{"formula": "AbA CaC AbA BcB AbA BcB-stacked 6-layer WSe2", "case": "anion positions in capital letters, lowest atomic plane first", "xc": "rev-vdW-DF2", "remark": "not checked against measurements", "valence band maximum with respect to the top-surface vacuum level [eV]": -5.113, "conduction band edge with respect to the vacuum level above the slab [eV]": -4.088}
{"formula": "bilayer of one H-WTe2 layer on one polar CuInP2S6 layer", "case": "√3×√3 on 1×1 cells, rotated by 30°, the polar layer strained to fit, the polar layer's dipole away from H-WTe2, which lies on its side without the Cu", "xc": "HSE06 on r²SCAN+rVV10 geometries", "remark": "not checked against measurements", "valence band top relative to E_vac on the upper side, at the folded-zone Γ point of the supercell [eV]": -5.016, "contribution of layer 1 from the bottom to the valence band maximum [%]": 0.00, "contribution of layer 2 from the bottom to the valence band maximum [%]": 100, "EC(supercell Γ) − E_vac(top) [eV]": -4.251, "share of the CBM partial charge density in layer 1 from the bottom [%]": 95, "share of the CBM partial charge density in layer 2 from the bottom [%]": 5}
{"formula": "a bilayer of H-MoSeTe (Te-Mo-Se from the bottom) on H-MoSeTe (Se-Mo-Te from the bottom) in AbA BcB stacking", "case": "sites lettered from the bottom, anions in capitals", "xc": "rev-vdW-DF2 with spin-orbit coupling", "remark": "not checked against measurements", "K-point valence band edge referenced to the upper vacuum level [eV]": -5.603, "contribution of layer 1 from the bottom to the valence band maximum [%]": 2, "contribution of layer 2 from the bottom to the valence band maximum [%]": 98, "E_CBM(0.61 Γ→K) − E_vac (top side) [eV]": -4.559, "share of the CBM partial charge density in layer 1 from the bottom [%]": 58, "share of the CBM partial charge density in layer 2 from the bottom [%]": 42}
{"formula": "bilayer of GaSe-type Ga2SSe (S-Ga-Ga-Se from the bottom) in AbbA BccB stacking", "case": "anion positions in capital letters, lowest atomic plane first", "xc": "r²SCAN+rVV10", "remark": "not checked against measurements", "E_VBM − E_vac (top-side vacuum, k at 0.17 of Γ→K) [eV]": -5.740, "contribution of layer 1 from the bottom to the valence band maximum [%]": 64, "contribution of layer 2 from the bottom to the valence band maximum [%]": 36, "M-valley conduction band edge Ec relative to the vacuum level on the upper side [eV]": -3.619, "share of the CBM partial charge density in layer 1 from the bottom [%]": 18, "share of the CBM partial charge density in layer 2 from the bottom [%]": 82}